DFT results

MgAl₂S₄ (No. 82)
functional: DFT-r2SCAN
bulk modulus: 45 GPa

ZnGa2GeN4 (I-42m)
functional: r2SCAN+rVV10
shear modulus: 107 GPa
Young's modulus: 273 GPa

HfZrO4 (P-1)
functional: r2SCAN+rVV10
density: 8.00 g/cm³
energy above competing phases: 1 meV/atom
cohesive energy: 7.84 eV/atom

CsK₂Cu₃As₂ (No. 166)
functional: DFT-r2SCAN
net magnetic moment: 0.00 μB/atom

pseudocubic Si3P4 (P-43m), (111) surface
functional: DFT-r2SCAN
remark: may be polar
surface energy: 0.96 J/m2

GeSi₇ (No. 215)
functional: r2SCAN, from the elastic constants
longitudinal sound speed of a polycrystal: 8.20 km/s
shear sound speed of a polycrystal: 4.96 km/s
Debye temperature from the elastic constants: 595 K

ThP₂S₆ (No. 84)
functional: DFT-HSE06
calculated band gap: 3.50 eV

CaPtGe (No. 62)
functional: DFT-r2SCAN
density: 8.69 g/cm³
energy above competing phases: -20 meV/atom
cohesive energy: 4.86 eV/atom
states at Fermi level: 0.41 per eV per atom